Simulation summary

* cyclo-[C(CHCH₃)CCHCHCH] on Si-terminated NiSi₂(111): RPBE//rev-vdW-DF2 (remark: the same calculation in rev-vdW-DF2 missed its lab check) formation energy relative to CH₄(g) and H₂(g) 8.99 eV